First-principles data

IrP₂(010) slab in P2₁/c, t_film = 8.7 Å
functional: HISS
remark: doubtful: it includes the strain energy of another functional's geometry
surface energy γ: 2.12 J/m2

Zn₃MoN₄ in Pmn2₁, C substituting for N (site 2 of 3), 1 out of 16
functional: vdW-DF2
total magnetic moment per cell: 1 μ_B
maximum atom-resolved spin moment: 0.220 μ_B

Al2SnI2Br4 in P1
functional: rev-vdW-DF2
formation energy per atom: -1.03 eV per atom

Zr₂ZnIn(110) slab in P4/mmm, t_film = 6.4 Å
functional: DFT (PBEsol)
surface energy γ: 1.56 J/m2

HfZr₃Mo₂Si₄ in Amm2
functional: DFT (PBEsol)
longitudinal acoustic velocity (polycrystalline average): 6.639 km s⁻¹
speed of sound (shear waves, polycrystal): 3.924 km s⁻¹
θD from the mean sound velocity: 507.0 K

Zr₃Se in I4̄
functional: PET-OMat-S (machine-learned potential)
compression modulus: 108 GPa

Hf₆PtIn₂ in P6̄2m, neutral vacant Hf site (13-fold site), 27-atom simulation cell
functional: optB88-vdW
average DOS within approximately ±0.4 eV of the Fermi level: 0.885 states/eV per atom

post-perovskite MgGeO3 in Cmcm, Co substituting for Ge, 1 in 6
functional: PBEsol+SOC
total magnetic moment per cell: 0.994 μ_B
maximum atom-resolved spin moment: 0.662 μ_B
largest absolute orbital contribution to an atom's magnetic moment: 0.001 μ_B